DFT results

Crystal  Space group  Case  Theory  Result
Zr2NiPAs  P63/mmc  random alloy  r2SCAN meta-GGA  enthalpy of mixing 3.5 meV/atom; enthalpic interaction parameter 0.035 eV per shared site; density 6.87 g/cm^3; relative volume of mixing ΔV_mix/V_Vegard 0.0 %
MnPt₁₋ₓRhₓ (x = 0.25)  P4/mmm  random solid solution  r2SCAN meta-GGA  enthalpy of mixing -11.3 meV/atom; enthalpic interaction parameter -0.120 eV per shared site; net spin moment ms 0.00 μB/atom; density 13.02 g/cm^3; relative volume of mixing ΔV_mix/V_Vegard -0.7 %
Sc1.5Gd0.5O3  Ia-3  random alloy  r2SCAN meta-GGA  enthalpy of mixing 33.1 meV/atom; enthalpic interaction parameter 0.441 eV per shared site; net spin moment ms 0.00 μB/atom; density 5.03 g/cm^3; relative volume of mixing ΔV_mix/V_Vegard 0.1 %
Cu₂CdGeTe₀.₄Se₃.₆  I4̄2m  random solid solution  r2SCAN+rVV10  enthalpy of mixing 5.7 meV/atom; enthalpic interaction parameter 0.126 eV per shared site; density 5.78 g/cm^3; relative volume of mixing ΔV_mix/V_Vegard 0.0 %
(YₓDy₁₋ₓ)₂O₃ (x = 0.75)  Ia3̄  random solid solution  r2SCAN meta-GGA  enthalpy of mixing 0.1 meV/atom; enthalpic interaction parameter 0.001 eV per shared site; density 5.85 g/cm^3; relative volume of mixing ΔV_mix/V_Vegard 0.0 %
CaAu1.5Zn0.5  Imma  random alloy  r2SCAN meta-GGA  enthalpy of mixing -59.8 meV/atom; enthalpic interaction parameter -0.478 eV per shared site; density 9.35 g/cm^3; relative volume of mixing ΔV_mix/V_Vegard -0.6 %
Nb1.875Fe0.125O5  C2/c  random alloy  r2SCAN meta-GGA  enthalpy of mixing 12.6 meV/atom; enthalpic interaction parameter 0.755 eV per shared site; net spin moment ms 0.05 μB/atom; density 5.22 g/cm^3; relative volume of mixing ΔV_mix/V_Vegard 0.1 %
VₓZr₁₋ₓN (x = 0.25)  Fm3̄m  random solid solution  r2SCAN meta-GGA  enthalpy of mixing 14.4 meV/atom; enthalpic interaction parameter 0.154 eV per shared site; density 6.87 g/cm^3; relative volume of mixing ΔV_mix/V_Vegard 2.6 %
Zn0.633Cr0.367Te  F-43m  random alloy  r2SCAN+rVV10  enthalpy of mixing 35.4 meV/atom; enthalpic interaction parameter 0.305 eV per shared site; net spin moment ms 0.73 μB/atom; density 5.43 g/cm^3; relative volume of mixing ΔV_mix/V_Vegard -0.1 %
Ru0.5Ti0.5O2  P42/mnm  random alloy  r2SCAN meta-GGA  enthalpy of mixing 34.1 meV/atom; enthalpic interaction parameter 0.410 eV per shared site; net spin moment ms 0.00 μB/atom; density 5.60 g/cm^3; relative volume of mixing ΔV_mix/V_Vegard 0.7 %
AgInₓAl₁₋ₓTe₂ (x = 0.9)  I4̄2d  random solid solution  r2SCAN+rVV10  enthalpy of mixing 0.8 meV/atom; enthalpic interaction parameter 0.034 eV per shared site; density 5.88 g/cm^3; relative volume of mixing ΔV_mix/V_Vegard 0.0 %
Cr₃.₇₅V₁.₂₅Si₃  I4/mcm  random solid solution  r2SCAN meta-GGA  enthalpy of mixing 2.4 meV/atom; enthalpic interaction parameter 0.021 eV per shared site; density 5.71 g/cm^3; relative volume of mixing ΔV_mix/V_Vegard 1.0 %
(GaₓAg₁₋ₓ)₂O₃ (x = 0.9585)  C2/m  random solid solution  r2SCAN meta-GGA  enthalpy of mixing 8.7 meV/atom; enthalpic interaction parameter 0.544 eV per shared site; net spin moment ms 0.03 μB/atom; density 5.96 g/cm^3; relative volume of mixing ΔV_mix/V_Vegard 0.2 %
Nb₁.₅Ti₁.₅Se₄  P6₃/m  random solid solution  r2SCAN meta-GGA  enthalpy of mixing 22.1 meV/atom; enthalpic interaction parameter 0.206 eV per shared site; net spin moment ms 0.04 μB/atom; density 5.70 g/cm^3; relative volume of mixing ΔV_mix/V_Vegard 0.1 %
GdₓDy₁₋ₓVO₃ (x = 0.25)  Pnma  random solid solution  r2SCAN+U  enthalpy of mixing -0.5 meV/atom; enthalpic interaction parameter -0.013 eV per shared site; total spin moment without the Dy 4f contribution 0.05 μB/atom; density 7.66 g/cm^3; relative volume of mixing ΔV_mix/V_Vegard 0.1 %
GaₓIn₁₋ₓTaO₄ (x = 0.75)  P2/c  random solid solution  r2SCAN meta-GGA  enthalpy of mixing 10.9 meV/atom; enthalpic interaction parameter 0.349 eV per shared site; density 8.22 g/cm^3; relative volume of mixing ΔV_mix/V_Vegard 0.1 %